Computed values

According to ωB97M-V/SMD//B3LYP-D4, the third transition state in the aqueous cleavage of the Ge-Ge bond of Ge(OGeH3)2(GeH3)-GeH3 (a cluster model of germanium under its native oxide) by HF (3 further explicit waters, etchant at 1 mol/L, associative path; at this point: H transfer) has a central Ge atomic charge (IAO) of 1.37 e and a leaving-germanium IAO charge of -0.19 e.

At the ωB97M-V/SMD//B3LYP-D4 with no outer waters level, aqueous [Mo(C2O4)(H2O)4]⁺ (octahedral, quartet, ligand bound by 2 carboxyl O; ligand, in any protonation state: oxalate) shows a Mo partial atomic charge (IAO) of 1.53 e, a q_IAO(oxalate) of -1.35 e, a mean IAO fragment charge per aquo ligand of 0.21 e, an IAO charge on the most positive H of 0.449 e and a spin population ρs(Mo) of 2.85.

At the PBEsol with a finer k-mesh on r²SCAN+rVV10 geometries level, a wurtzite-phase ZnO (0001) layer between two grounded Co (0001) contacts (8 cation planes thick, hcp Co strained to fit the film, abrupt single-domain model) (remark: the same calculation in HSE06 missed its lab check; an electrode reconstructed; carriers spilled into the film in r2SCAN+rVV10, so barriers and fields reflect a pinned band edge, not the interface) shows a φBn at the interface where P points from the electrode into the film of -0.70 eV, an electron Schottky barrier height with polarization pointing toward the interface of 0.01 eV, a hole SBH at the interface on the tail side of the polarization vector of 1.40 eV and a hole Schottky barrier height with polarization pointing toward the interface of 0.69 eV.

At the PBEsol level, Co diffusion along the coincidence interface of Cu(111) with N-terminated WC-type TaN(0001) (matched at 4:3 surface cells, rotated by 30°, TaN strained by -0.6% and -0.6%) (remark: the same calculation in r2SCAN missed its lab check; an idealized interface) shows an energy of substitutional Co relative to the lowest-energy Co configuration there of 0.00 eV and an energy of the Co–vacancy complex on Cu sites above the most stable Co configuration there of 0.53 eV.

According to r²SCAN + one-dimensional multiphonon theory with HSE06 coupling, the N interstitial in 3C-SiC (net spin 0 μB at charge +1 and 1 μB at charge 0) (remark: the spin is unsure; a lower electronic state was found; such values missed their lab check badly, and real capture can be far faster) has a σp(T = 300 K) for direct multiphonon capture of a hole at a defect of charge 0 of 7e-16 cm².

According to rev-vdW-DF2, the band of the C-H stretch of CH bonded to two C and O (2 modes per cell) at the reacting site after the step O-SiMe3* + [AlMe2(OiPr)]2 → O-Al2Me3(OiPr)2* + SiMe4 (earlier: SiMe3(NMe2) binds at O-H and loses NMe2 as HNMe2) on alpha-cristobalite SiO2 (101) surface carrying 4.9 × 10¹⁴ single silanols/cm² (1.6 nm² cell) (remark: not checked against measurements; the product may have lower forms) has a per-cell infrared absorption intensity for light polarized normal to the surface of 7.0 km/mol.

According to DD-r²SCAN, a substitutional F impurity at the O site adjacent to a substitutional Hf impurity at the Y site in cubic Y2O3 (in its lowest form at each charge) (remark: the supercell may bias an open shell's anisotropy; not checked against measurements) has a lowest principal value of the defect elastic dipole, q = -1, Fermi energy at the valence-band maximum (expansion positive) of -0.8 eV, an intermediate principal component of the defect elastic dipole in charge state -1, Fermi energy at the valence-band maximum, positive for a defect that expands the host of 2.3 eV and a maximum principal elastic dipole, charge -1, EF − E_VBM = 0 (positive for expansion) of 6.9 eV.

According to PBEsol on HSE06 geometries, a substitutional Mn impurity at the Si site in zinc blende Si0.5Ge0.5 (an ordered alloy, charge -1, spin 2, about Cs symmetry, nucleus: Si with 4 Ge at 2.37 to 2.41 Å, 3.95 Å from the atom with the most spin, mean of 2 alike) (remark: may be spin-contaminated; the isotropic part lacks core polarization) has a ²⁹Si isotropic hyperfine coupling constant of -6.44 MHz and a ²⁹Si dipolar hyperfine coupling T (A∥ = a_iso + 2T) of -0.39 MHz.